First-principles data

[EAM (force field)] face-centered cubic Cu: polycrystalline shear modulus in the Voigt-Reuss-Hill approximation = 48.58 GPa, Young's modulus (Voigt–Reuss–Hill average) = 130.5 GPa, Poisson's ratio (Hill) = 0.343, polycrystalline longitudinal elastic wave velocity v_l = 4.774 km s⁻¹, isotropic aggregate V_S = 2.332 km s⁻¹, elastic-constant Debye temperature T_D = 342.4 K; vs expt.: shear modulus = 44 GPa (fcc), Young's modulus = 130 GPa (fcc), Poisson's ratio = 0.35 (fcc), longitudinal speed of sound = 5.01 km/s (approximate), transverse speed of sound = 2.31 km/s (fcc, polycrystal), Debye temperature = 315 K (fcc)